Simulation summary

Compound  Space group  Method  Result
Ba3Pd7Pt2  R-3m  r²SCAN  imaginary part of the interband dielectric function at 0.5 eV 34; imaginary part of the interband dielectric function at 0.75 eV 27; imaginary part of the interband dielectric function at 1 eV 37; imaginary part of the interband dielectric function at 1.25 eV 27; imaginary part of the interband dielectric function at 1.5 eV 28; imaginary part of the interband dielectric function at 2 eV 21
Ga2GePdSr  Imm2, No. 44  r²SCAN  imaginary part of the interband dielectric function at 3 eV 13; imaginary part of the interband dielectric function at 5 eV 7.6
Zr5Zn4In  P4/mmm  r²SCAN  imaginary part of the interband dielectric function at 0.5 eV 48; imaginary part of the interband dielectric function at 0.75 eV 37; imaginary part of the interband dielectric function at 1 eV 34; imaginary part of the interband dielectric function at 1.25 eV 26; imaginary part of the interband dielectric function at 1.5 eV 26; imaginary part of the interband dielectric function at 2 eV 25
Cu2Mg3Sr  P6/mmm, No. 191  r²SCAN  imaginary part of the interband dielectric function at 0.5 eV 114; imaginary part of the interband dielectric function at 0.75 eV 54; imaginary part of the interband dielectric function at 1 eV 32; imaginary part of the interband dielectric function at 1.25 eV 19; imaginary part of the interband dielectric function at 1.5 eV 13; imaginary part of the interband dielectric function at 2 eV 9.2
Ge4LaSr  I-4m2, No. 119  r²SCAN  imaginary part of the interband dielectric function at 3 eV 16; imaginary part of the interband dielectric function at 5 eV 7.8
CuZn5Zr6  Immm, No. 71  r²SCAN  imaginary part of the interband dielectric function at 0.5 eV 36; imaginary part of the interband dielectric function at 0.75 eV 37; imaginary part of the interband dielectric function at 1 eV 31; imaginary part of the interband dielectric function at 1.25 eV 24; imaginary part of the interband dielectric function at 1.5 eV 21; imaginary part of the interband dielectric function at 2 eV 26
Ir2MgRhSc4  R-3m, No. 166  r²SCAN  imaginary part of the interband dielectric function at 0.5 eV 23; imaginary part of the interband dielectric function at 0.75 eV 25; imaginary part of the interband dielectric function at 1 eV 47; imaginary part of the interband dielectric function at 1.25 eV 43; imaginary part of the interband dielectric function at 1.5 eV 27; imaginary part of the interband dielectric function at 2 eV 16
CuIr2Sn  Fm-3m, No. 225  r²SCAN  imaginary part of the interband dielectric function at 0.5 eV 13; imaginary part of the interband dielectric function at 0.75 eV 16; imaginary part of the interband dielectric function at 1 eV 20; imaginary part of the interband dielectric function at 1.25 eV 23; imaginary part of the interband dielectric function at 1.5 eV 22; imaginary part of the interband dielectric function at 2 eV 18